Simulation summary

Calculations on a neutral vacant Cl site (VCl) in cubic Cl6Fr2InSc (#225) (30-atom cell) with DFT-PBEsol yield a total magnetic moment per cell of 1.001 μ_B and a largest local magnetic moment (spin contribution) of 0.192 μ_B.